crystal; space group; functional; electron mass (at 38° from the normal to the bc plane) [m_e]; electron mass (at 26° from a) [m_e]; electron mass (at 2° from the normal to the ab plane) [m_e]
Mn2FeWO6; P1, #1; r2SCAN+U; 1.9; 3.1; 15